Ge2 S3 Sn1 in P3m1, #156, (11-20) slab, 5.8 Å slab; PBEsol; ⟨d_NN⟩: 2.405 Å; vertical distance between the film's topmost and bottommost nuclei: 3.934 Å; minimum atomic pair distance r_min: 2.213 Å
Co1 Ti1 in Pm-3m, #221, (110) slab, 8.3 Å slab; PBEsol; ⟨d_NN⟩: 2.448 Å; vertical distance between the film's topmost and bottommost nuclei: 6.338 Å; minimum atomic pair distance r_min: 2.347 Å
Ta1 W1 in Cmm2, #35, (010) slab, 6.9 Å slab; PBEsol; ⟨d_NN⟩: 2.725 Å; vertical distance between the film's topmost and bottommost nuclei: 4.635 Å; minimum atomic pair distance r_min: 2.692 Å
SiO2 in I-4, (110) surface, 18.8 Å film; PBE; ⟨d_NN⟩: 1.612 Å; vertical distance between the film's topmost and bottommost nuclei: 18.26 Å; minimum atomic pair distance r_min: 1.527 Å
Br1 Re3 Se2 Te2 in P-1, #2, two-dimensional crystal, 2L; PBE+D3(BJ); ⟨d_NN⟩: 2.571 Å; out-of-plane distance between the outermost atoms: 17.08 Å; average spacing between neighboring layers: 8.787 Å
Nb4CN2 in I4/mmm, (100) surface, 11.1 Å film; PBE; ⟨d_NN⟩: 2.133 Å; vertical distance between the film's topmost and bottommost nuclei: 9.215 Å; minimum atomic pair distance r_min: 2.069 Å
Bi2 Cd1 Si1 in I-42d, #122, (110) slab, 11.5 Å slab; r2SCAN; ⟨d_NN⟩: 2.723 Å; vertical distance between the film's topmost and bottommost nuclei: 10.54 Å; minimum atomic pair distance r_min: 2.591 Å
PtCdSb3 in I4mm, sheet, 1 layer; PBE+D3(BJ); ⟨d_NN⟩: 2.784 Å; out-of-plane distance between the outermost atoms: 5.544 Å; a-axis lattice constant: 3.797 Å
TiFe in Pm-3m, (110) surface, 12.4 Å film; PBEsol (remark: doubtful); ⟨d_NN⟩: 2.468 Å; vertical distance between the film's topmost and bottommost nuclei: 10.37 Å; minimum atomic pair distance r_min: 2.365 Å
As2 B3 Sb1 in Imm2, #44, (010) slab, 10.5 Å slab; r2SCAN; ⟨d_NN⟩: 2.096 Å; vertical distance between the film's topmost and bottommost nuclei: 9.132 Å; minimum atomic pair distance r_min: 2.068 Å
AuCu3-type ScIn3, (111) slab, 5.1 Å slab; PBEsol; ⟨d_NN⟩: 2.998 Å; vertical distance between the film's topmost and bottommost nuclei: 2.829 Å; minimum atomic pair distance r_min: 2.998 Å
Co1 P1, (001)-oriented slab, t ≈ 11 Å, outermost P atoms replaced with As; PBEsol; ⟨d_NN⟩: 2.193 Å; out-of-plane distance between the outermost atoms: 10.51 Å; first-neighbor distance from a substitutional site to the film's host atoms: 2.351 Å
gamma-LiAlO2, (001) slab, 9.4 Å slab; PBE; ⟨d_NN⟩: 1.773 Å; vertical distance between the film's topmost and bottommost nuclei: 8.037 Å; minimum atomic pair distance r_min: 1.674 Å
CdGeBr2Cl4, sheet; PBEsol; ⟨d_NN⟩: 2.397 Å; out-of-plane distance between the outermost atoms: 3.058 Å; a-axis lattice constant: 6.510 Å; lattice parameter b: 11.03 Å; average distance from Br to its 2 nearest neighbors: 2.596 Å; average distance from Cl to its 2 nearest neighbors: 2.473 Å
AlGaP2 in Pmmn, (001) surface, 14.4 Å film; PBEsol; ⟨d_NN⟩: 2.477 Å; vertical distance between the film's topmost and bottommost nuclei: 12.62 Å; minimum atomic pair distance r_min: 2.445 Å
Al2 Ga1 P3, (010)-oriented slab, thickness ≈ 12 Å, indexed as {110} in the underlying cubic cell, N substituted for the outermost P; PBEsol; ⟨d_NN⟩: 2.164 Å; out-of-plane distance between the outermost atoms: 8.464 Å; first-neighbor distance from a substitutional site to the film's host atoms: 1.954 Å